Computed values

- PbCd₂SiP₄ (I4̄, no. 82): PBEsol, with HSE06's band energies (remark: not converged) hole mobility along c, where the crystal is tetragonal, trigonal or hexagonal 120 cm²/(V s), hole mobility from full matrix elements, along the best axis 120 cm²/(V s)